{"formula": "yttrium iron garnet (Fe₅Y₃O₁₂)", "xc": "DFT (PBEsol)", "remark": "doubtful", "lowest optical phonon at the zone centre (negative if imaginary) [cm⁻¹]": 93.01}
{"formula": "NpN", "sg": "P63mc", "measured": "NpN (Fm-3m): formation enthalpy = -305 kJ/mol (298.15 K, assessed value, from vaporisation data near 2000 K, vapour pressure measurements)", "xc": "DFT (PBEsol)", "energy of formation [eV/atom]": -0.68}